Q: What does SevenNet-0 (machine-learned potential) give for Ca3Ag2F8 in #10?
A: The Voigt–Reuss–Hill shear modulus is 10.13 GPa, the Young's modulus (Voigt–Reuss–Hill average) is 27.82 GPa, the polycrystalline Poisson's ratio ν (Hill average) is 0.373, the longitudinal wave speed c_L in a polycrystal is 3.903 km s⁻¹, the transverse elastic wave velocity in the polycrystal is 1.755 km s⁻¹ and the θ_D^el is 221.1 K.

Q: What does PBEsol give for Rb2AsOF5 in #107?
A: The Voigt–Reuss–Hill shear modulus is 7.94 GPa, the Young's modulus (Voigt–Reuss–Hill average) is 20.87 GPa, the elastic constant C11 is 30.48 GPa, the elastic constant C12 is 13.05 GPa, the elastic constant C13 is 13.59 GPa and the elastic constant C33 is 27.79 GPa.

Task: estimate the EAM (force field) result for Ti3Mo2Pt in Cmmm.
Answer: Voigt–Reuss–Hill shear modulus 67.48 GPa, Young's modulus (Voigt–Reuss–Hill average) 179.1 GPa, polycrystalline Poisson's ratio ν (Hill average) 0.327, longitudinal wave speed c_L in a polycrystal 5.422 km s⁻¹, transverse elastic wave velocity in the polycrystal 2.749 km s⁻¹ and θ_D^el 360.7 K

Task: estimate the SevenNet-0 (machine-learned potential) result for Sr2Li2CuAgO4 in C2.
Answer: Voigt–Reuss–Hill shear modulus 24.96 GPa, Young's modulus (Voigt–Reuss–Hill average) 65.49 GPa, largest normal-mode wavenumber at the simulation cell's Brillouin-zone center 691.5 cm^-1, SrLiCuO2–SrLiAgO2 mixing energy (P-4m2 endmembers as reference) -7.125 meV per atom, polycrystalline Poisson's ratio ν (Hill average) 0.312 and longitudinal wave speed c_L in a polycrystal 4.421 km s⁻¹

Task: estimate the SevenNet-l3i5 (machine-learned potential) result for RuPdGeSi in #31.
Answer: Voigt–Reuss–Hill shear modulus 49.99 GPa, Young's modulus (Voigt–Reuss–Hill average) 135.9 GPa, polycrystalline Poisson's ratio ν (Hill average) 0.359, longitudinal wave speed c_L in a polycrystal 5.172 km s⁻¹, transverse elastic wave velocity in the polycrystal 2.426 km s⁻¹ and θ_D^el 329.2 K

Q: What does EAM (force field) give for FeCuPd8Pt in #8?
A: The Voigt–Reuss–Hill shear modulus is 55.46 GPa, the Young's modulus (Voigt–Reuss–Hill average) is 151.3 GPa, the largest normal-mode wavenumber at the simulation cell's Brillouin-zone center is 215.8 cm^-1, the Fe2Pd8Pt–Cu2Pd8Pt mixing energy (C2/m endmembers as reference) is -0.079 meV per atom, the polycrystalline Poisson's ratio ν (Hill average) is 0.364 and the longitudinal wave speed c_L in a polycrystal is 4.583 km s⁻¹.

Task: estimate the MACE-MPA-0 (machine-learned potential) result for MoW2Ni3P3 in #38.
Answer: Voigt–Reuss–Hill shear modulus 92.12 GPa, Young's modulus (Voigt–Reuss–Hill average) 250.0 GPa, largest normal-mode wavenumber at the simulation cell's Brillouin-zone center 368.6 cm^-1, WNiP–MoNiP mixing energy (P-62m endmembers as reference) -0.645 meV per atom, polycrystalline Poisson's ratio ν (Hill average) 0.357 and longitudinal wave speed c_L in a polycrystal 6.094 km s⁻¹

Q: What does PET-OMAD-S (machine-learned potential) give for IrAl2 in P-62m?
A: The Voigt–Reuss–Hill shear modulus is 77.02 GPa, the Young's modulus (Voigt–Reuss–Hill average) is 201.3 GPa, the elastic constant C11 is 297.4 GPa, the elastic constant C12 is 164.5 GPa, the elastic constant C13 is 89.36 GPa and the elastic constant C33 is 294.0 GPa.

Task: estimate the PBEsol result for Pb2Sn2TeS3 in #123.
Answer: Voigt–Reuss–Hill shear modulus 29.91 GPa, Young's modulus (Voigt–Reuss–Hill average) 76.31 GPa, elastic constant C11 143.6 GPa, elastic constant C12 12.87 GPa, elastic constant C13 13.02 GPa and elastic constant C33 145.0 GPa

Q: What does PET-OMat-S (machine-learned potential) give for Ni5PdFe2 in I4/mmm?
A: The Voigt–Reuss–Hill shear modulus is 88.71 GPa, the Young's modulus (Voigt–Reuss–Hill average) is 225.5 GPa, the largest normal-mode wavenumber at the simulation cell's Brillouin-zone center is 297.8 cm^-1, the Ni3Fe–Pd3Fe mixing energy (Pm-3m endmembers as reference) is 33.92 meV per atom, the polycrystalline Poisson's ratio ν (Hill average) is 0.271 and the longitudinal wave speed c_L in a polycrystal is 5.576 km s⁻¹.

Q: What does MACE-MPA-0 (machine-learned potential) give for Rb2VSe5 in #5 (remark: not the ground state)?
A: The Voigt–Reuss–Hill shear modulus is 4.57 GPa, the Young's modulus (Voigt–Reuss–Hill average) is 12.30 GPa, the polycrystalline Poisson's ratio ν (Hill average) is 0.347, the longitudinal wave speed c_L in a polycrystal is 2.264 km s⁻¹, the transverse elastic wave velocity in the polycrystal is 1.097 km s⁻¹ and the θ_D^el is 113.6 K.

Task: estimate the HSE06 result for BaSrUNiO6 in F-43m.
Answer: Voigt–Reuss–Hill shear modulus 56.77 GPa, Young's modulus (Voigt–Reuss–Hill average) 148.3 GPa, maximum local spin moment 1.705 μ_B, polycrystalline Poisson's ratio ν (Hill average) 0.307, longitudinal wave speed c_L in a polycrystal 5.282 km s⁻¹ and transverse elastic wave velocity in the polycrystal 2.790 km s⁻¹

Q: What does PBE0 give for Ca4SnGeTe6 in #12?
A: The Voigt–Reuss–Hill shear modulus is 26.19 GPa, the Young's modulus (Voigt–Reuss–Hill average) is 65.04 GPa, the largest normal-mode wavenumber at the simulation cell's Brillouin-zone center is 202.7 cm^-1, the polycrystalline Poisson's ratio ν (Hill average) is 0.242, the longitudinal wave speed c_L in a polycrystal is 3.968 km s⁻¹ and the transverse elastic wave velocity in the polycrystal is 2.315 km s⁻¹.

Q: What does PET-MAD-S 1.6 (machine-learned potential) give for CuAlSSe in Ama2?
A: The Voigt–Reuss–Hill shear modulus is 28.76 GPa, the Young's modulus (Voigt–Reuss–Hill average) is 76.06 GPa, the largest normal-mode wavenumber at the simulation cell's Brillouin-zone center is 450.8 cm^-1, the polycrystalline Poisson's ratio ν (Hill average) is 0.322, the longitudinal wave speed c_L in a polycrystal is 5.111 km s⁻¹ and the transverse elastic wave velocity in the polycrystal is 2.619 km s⁻¹.

Q: What does HSE06 give for Ba3SrSe3Te in #71?
A: The Voigt–Reuss–Hill shear modulus is 22.20 GPa, the Young's modulus (Voigt–Reuss–Hill average) is 55.51 GPa, the Ba4Se3Te–Sr4Se3Te mixing energy (I4/mmm endmembers as reference) is 9.319 meV per atom, the polycrystalline Poisson's ratio ν (Hill average) is 0.250, the longitudinal wave speed c_L in a polycrystal is 3.703 km s⁻¹ and the transverse elastic wave velocity in the polycrystal is 2.137 km s⁻¹.

Task: estimate the PET-OMAD-S+D3(BJ) (machine-learned potential) result for CuAgGa4As2Te4 in #21.
Answer: Voigt–Reuss–Hill shear modulus 24.09 GPa, Young's modulus (Voigt–Reuss–Hill average) 63.71 GPa, largest normal-mode wavenumber at the simulation cell's Brillouin-zone center 250.2 cm^-1, CuGa2AsTe2–AgGa2AsTe2 mixing energy (I-4m2 endmembers as reference) 4.751 meV per atom, polycrystalline Poisson's ratio ν (Hill average) 0.323 and longitudinal wave speed c_L in a polycrystal 3.907 km s⁻¹

Task: estimate the PET-MAD-S 1.6 (machine-learned potential) result for Y5Cu4Ga in #123.
Answer: Voigt–Reuss–Hill shear modulus 31.74 GPa, Young's modulus (Voigt–Reuss–Hill average) 82.42 GPa, elastic constant C11 109.2 GPa, elastic constant C12 46.35 GPa, elastic constant C13 47.92 GPa and elastic constant C33 109.7 GPa

Q: What does SevenNet-l3i5 (machine-learned potential) give for Nb2VO6 in C2/m?
A: The Voigt–Reuss–Hill shear modulus is 47.95 GPa, the Young's modulus (Voigt–Reuss–Hill average) is 124.0 GPa, the largest normal-mode wavenumber at the simulation cell's Brillouin-zone center is 762.7 cm^-1, the polycrystalline Poisson's ratio ν (Hill average) is 0.293, the longitudinal wave speed c_L in a polycrystal is 5.929 km s⁻¹ and the transverse elastic wave velocity in the polycrystal is 3.206 km s⁻¹.

Q: What does PET-OMat-S (machine-learned potential) give for Sr5Ca3Ni2S12 in #155?
A: The Voigt–Reuss–Hill shear modulus is 19.32 GPa, the Young's modulus (Voigt–Reuss–Hill average) is 49.67 GPa, the largest normal-mode wavenumber at the simulation cell's Brillouin-zone center is 284.6 cm^-1, the Ca4NiS6–Sr4NiS6 mixing energy (R-3c endmembers as reference) is 18.29 meV per atom, the polycrystalline Poisson's ratio ν (Hill average) is 0.286 and the longitudinal wave speed c_L in a polycrystal is 4.316 km s⁻¹.

Task: estimate the PET-OMAD-S (machine-learned potential) result for Y5Sc3As8 in R-3m.
Answer: Voigt–Reuss–Hill shear modulus 50.78 GPa, Young's modulus (Voigt–Reuss–Hill average) 125.5 GPa, elastic constant C11 142.4 GPa, elastic constant C12 39.91 GPa, elastic constant C13 54.69 GPa and elastic constant C33 127.9 GPa

Q: What does PET-OMAD-S (machine-learned potential) give for Ag5Cu2Al7 in #187?
A: The Voigt–Reuss–Hill shear modulus is 41.55 GPa, the Young's modulus (Voigt–Reuss–Hill average) is 110.9 GPa, the elastic constant C11 is 160.7 GPa, the elastic constant C12 is 87.97 GPa, the elastic constant C13 is 81.50 GPa and the elastic constant C33 is 181.6 GPa.

Q: What does PET-MAD-S 1.6 (machine-learned potential) give for BaSr3Cd4Sb4Br4 in Pm?
A: The Voigt–Reuss–Hill shear modulus is 13.48 GPa, the Young's modulus (Voigt–Reuss–Hill average) is 34.09 GPa, the largest normal-mode wavenumber at the simulation cell's Brillouin-zone center is 152.7 cm^-1, the polycrystalline Poisson's ratio ν (Hill average) is 0.265, the longitudinal wave speed c_L in a polycrystal is 2.849 km s⁻¹ and the transverse elastic wave velocity in the polycrystal is 1.612 km s⁻¹.

Q: What does PET-OMat-S (machine-learned potential) give for Hf3GaC in #63?
A: The Voigt–Reuss–Hill shear modulus is 92.14 GPa, the Young's modulus (Voigt–Reuss–Hill average) is 228.4 GPa and the polycrystalline Poisson's ratio ν (Hill average) is 0.239.

Task: estimate the PET-MAD-S 1.6 (machine-learned potential) result for Hf5NbRu6 in #71.
Answer: Voigt–Reuss–Hill shear modulus 78.82 GPa, Young's modulus (Voigt–Reuss–Hill average) 201.4 GPa, polycrystalline Poisson's ratio ν (Hill average) 0.277, longitudinal wave speed c_L in a polycrystal 4.423 km s⁻¹, transverse elastic wave velocity in the polycrystal 2.455 km s⁻¹ and θ_D^el 317.6 K